WC gives a freestanding sheet of WSeS (remark: doubtful: it includes the strain energy of another functional's geometry) an energy of mixing from WSe2 and WS2 as such sheets of -1.68 meV/atom.